Simulation summary

intermediate in the gas-phase ligand-exchange reaction PtCl2(CO)2 + GeH4 → PtHCl(CO)2 + GeH3Cl, singlet, Pt–Cl not yet broken, Pt–H already formed, no other reacting bond present by ωB97X-D3(BJ) -> Ge-Cl distance (bond that the reaction forms) 3.08 Å, Ge-Cl Mayer bond order (bond that the reaction forms) 0.11
pre-reaction complex of the gas-phase ligand exchange ScCl3 + GeH4 → ScHCl2 + GeH3Cl, multiplicity: singlet by ωB97X-D3(BJ) -> Ge-Cl distance (bond that the reaction forms) 3.64 Å, Ge-Cl Mayer bond order (bond that the reaction forms) 0.00
activated complex in the gas-phase protolytic reaction between GeCl4 and PH3 that yields GeCl3PH2 and HCl, on the singlet potential energy surface by ωB97X-D3(BJ) -> Ge-Cl distance (breaking bond) 2.95 Å, Ge-Cl Mayer bond order (breaking bond) 0.28, H-P distance (breaking bond) 1.49 Å, H-P Mayer bond order (breaking bond) 0.71, Ge-P distance (forming bond) 2.30 Å, Ge-P Mayer bond order (forming bond) 0.86
the reactant complex of the gas-phase ligand exchange GeCl2(CH3)2 + Al(CH3)3 → GeCl(CH3)3 + Al(CH3)2Cl, singlet by ωB97X-D3(BJ) -> Ge-Cl distance (bond that the reaction breaks) 2.20 Å, Ge-Cl Mayer bond order (bond that the reaction breaks) 0.84, Al-C distance (bond that the reaction breaks) 1.97 Å, Al-C Mayer bond order (bond that the reaction breaks) 1.02, Ge-C distance (bond that the reaction forms) 3.75 Å, Ge-C Mayer bond order (bond that the reaction forms) 0.00